DFT results

Experiment gives MnPd (CuAuI type, P4/mmm) an ordered moment of 4.4 μB (for Mn, 298 K, neutron diffraction). L10 MnPd (P4/mmm) was studied in GGA-PBEsol (remark: not the ground state), where its mean Fermi velocity equals 5.669 10⁵ m/s, its spin polarisation near the Fermi level equals -36.55 % and its largest spin moment on one atom equals 3.775 μB. Within bond-order (force field), Cd2TeSe (P-4m2) (-1.5% biaxial strain in the (001) plane) is found to have a lowest optical phonon at the zone centre (negative if imaginary) of 78.68 cm⁻¹. Within LAK, Ti3ZrSi3Ge (Pm) (remark: doubtful: it includes the strain energy of another functional's geometry) is found to have a formation energy of -0.69 eV/atom. YAl3N4 (Cm) was studied in B3LYP, where its calculated band gap equals 4.26 eV. Ru2PbBaO6 (I-42m) was studied in MACE-MPA-0 (machine-learned potential) (remark: without LO-TO splitting), where its highest zone-center phonon frequency equals 539 cm-1. InCdTeSe (P4/mmm) (+3% uniaxial strain along [110]) was studied in PBE+D4, where its density of states within about 0.2 eV of the Fermi level equals 0.236 states/eV per atom, its mean Fermi velocity equals 10.91 10⁵ m/s, its energy relative to the unstrained cell equals 6.577 meV/atom and its uniaxial stress, positive in tension equals 2.492 GPa. As measured, WS2 (phase not stated) has a band gap of 1.4 eV (n-type, approximate value). Within rev-vdW-DF2, WS2 (P63mc) is found to have a calculated band gap of 0.00 eV. Within PET-OMat-S (machine-learned potential), VAlC2 (P3m1) (+2% biaxial strain in the (0001) plane) is found to have an energy relative to the unstrained cell of 10.20 meV/atom and a mean in-plane stress, positive in tension of 7.041 GPa. Within r²SCAN, PtGe (P63/mmc) is found to have a density of states within about 0.2 eV of the Fermi level of 0.407 states/eV per atom and a mean Fermi velocity of 8.276 10⁵ m/s. Within rev-vdW-DF2, MoSeTe (P-6m2) is found to have a volume of 22.8 Å³/atom. Within PET-OMat-S (machine-learned potential), HgCdSeTe (P3m1) is found to have a volume of 33.6 Å³/atom. Ge3Si3N8 (Pm) (+2.4% biaxial strain in the (100) plane) was studied in GGA-PBE, where its hole mass (harmonic mean over directions) equals 1.162 m_e and its mean in-plane stress, positive in tension equals 8.361 GPa. Within SCAN, EuH2 (Pnma) is found to have a net magnetic moment of 2.33 μB/atom. PtRuTiSi2 (I-4m2) was studied in GGA-PBE, where its density equals 8.660 g/cm³, its mean distance to the nearest neighbour equals 2.462 Å, its lattice constant a equals 3.945 Å, its lattice constant c equals 9.860 Å and its mean distance from the Ti site to its 16 nearest neighbours equals 3.085 Å. Within r2SCAN+D3(BJ), Re4S4SeTe3 (Pm) is found to have a density of states within about 0.4 eV of the Fermi level of 0.270 states/eV per atom. Within GGA-PBEsol, a sheet of BiSbTe3 (+0.5% biaxial strain in its plane) is found to have a lowest optical phonon at the zone centre (negative if imaginary) of 42.11 cm⁻¹. Within GGA-PBE, In2MnO4 (Fd-3m) is found to have a lowest optical phonon at the zone centre (negative if imaginary) of 79.41 cm⁻¹. Measurements on unstrained SiO2 (quartz, P3121) find a static permittivity of 4.5 (approximate). Within GGA-PBEsol, quartz (SiO2) (P3221) (+2% uniaxial strain along [0001]) is found to have a static dielectric constant of 4.6. Within revPBE, an ultrathin sheet of NbSe2 (+2.4% uniaxial strain in its plane, at right angles to a shortest lattice vector, other dimensions held) is found to have a density of states within about 0.2 eV of the Fermi level of 0.953 states/eV per atom, an energy relative to the unstrained cell of 5.084 meV/atom and a uniaxial stress, positive in tension of 1.955 N/m. Within non-SCC DFTB (tight binding), rock-salt SiC (remark: doubtful: it includes the strain energy of another functional's geometry) is found to have an energy relative to the Pmm2 structure of 958.1 meV/atom. Nb9Fe2Ni2Si (I4/mcm) was studied in GGA-PBE, where its formation energy equals -0.21 eV/atom. As measured, unstrained NiO (rock salt, Fm-3m) has a band gap of 3.7 eV. NiO (Fm-3m) (-1.6% biaxial strain in the (110) plane) was studied in DFT-LDA (remark: not the ground state), where its calculated band gap equals 0.00 eV. Within SevenNet-l3i5 (machine-learned potential), Ca2SiCO6 (R32) (+1.2% biaxial strain in the (0001) plane) is found to have a volume of 13.7 Å³/atom. In4O4SeTe (C2/m) was studied in MACE-MPA-0 (machine-learned potential), where its lowest optical phonon at the zone centre (negative if imaginary) equals -46.27 cm⁻¹.